Calculated properties

| crystal | system | method | remark | ⁶⁷Zn NMR quadrupolar coupling parameter C_Q [MHz] |
|---|---|---|---|---|
| non-crystalline InGaZnO<sub>4</sub> | Zn atom (bonded to 4 O; 2.78 Å from the defect) at an O vacancy (charge 0; the missing O was bonded to 2 In and 2 Zn; nearest metals In at 1.4 Å, Zn at 1.8 Å, In at 2.4 Å, Zn at 2.8 Å and In at 3.8 Å) | HSE06 on r2SCAN geometries | such values missed their lab check; a learned potential made the glass | 29.4 |